1. B2 MoW (#221), Nb-for-W substitution (Nb_{W}), Nb doping level: 12.5%: DFT-r2SCAN a-axis lattice constant 3.170 Å, ⟨dNN⟩ (dopant site, 8-fold coordination) 2.755 Å, volume change per atom 0.637 %
2. Al4GaInAs6 (#6), neutral Ga-on-Al antisite defect (Ga_{Al}) (site 2 of 4), calculated in a cell of 24 atoms: DFT-r2SCAN average outward relaxation of the first-neighbor shell around the defect 0.004 Å, displacement d_max of the most displaced host atom 0.005 Å